First-principles data

Task: estimate the LDA result for a (001) slab of WAl in Fd-3m (10.9 Å film).
Answer: work function 4.0 eV

Task: estimate the PBEsol result for the (001) surface of Ba2Sr2Zn in I4/mmm (13.4 Å film).
Answer: work function 2.6 eV

Q: What does r2SCAN give for a (001) slab of B20 manganese monosilicide in P213 (6.7 Å film) (remark: doubtful)?
A: The work function is 4.4 eV.

Q: What does HSE06 give for a (110) surface slab of Ba3Ag5 (about 9 Å thick, with Sr for the outermost Ba)?
A: The work function is 2.8 eV.

Task: estimate the HISS result for a (101) slab of NbSiSb in P4/nmm (13.3 Å film).
Answer: work function 4.9 eV

Q: What does r2SCAN give for a (010) slab of MoPt5 in Cmmm (17.7 Å film)?
A: The work function is 5.2 eV.

Q: What does PBEsol give for a (110) film of MgSc2Ir (about 9 Å thick (on the ordered crystal's own axes), with Rh for the outermost Ir)?
A: The work function is 3.6 eV.

Q: What does SG4 give for a (001) surface slab of Ca3Ni4In4 (about 8 Å thick (on the ordered crystal's own axes), with Tl for the outermost In)?
A: The work function is 3.9 eV.

Task: estimate the r2SCAN result for a (10-10) surface slab of Ti6NiAs2 (about 12 Å thick (on the ordered crystal's own axes), with Nb for the outermost Ti).
Answer: work function 4.3 eV

Task: estimate the PBEsol result for the (100) surface of Sc5PSe4 in I4/m (17.0 Å film).
Answer: work function 3.1 eV

Q: What does r2SCAN give for a (10-11) slab of Ta2W2Mo in R-3m (11.3 Å film)?
A: The work function is 3.8 eV.

Task: estimate the HISS+SOC result for a (100) slab of ordered ScSe0.8S0.2 in I4/m (8.5 Å film).
Answer: work function 2.7 eV

Task: estimate the PBEsol result for a (110) slab of Ti8ZnSb2 in C2/m (7.8 Å film).
Answer: work function 3.9 eV

Task: estimate the r2SCAN result for a (010) slab of Ca2Pt2Cd in Immm (11.6 Å film).
Answer: work function 3.3 eV

Task: estimate the r²SCAN+rVV10 result for the (100) surface of LaPd2GaGe in P4/nmm (6.5 Å film).
Answer: work function 3.8 eV

Task: estimate the HISS result for a (100) slab of AuIn8 in I4/mmm (4.9 Å film).
Answer: work function 4.3 eV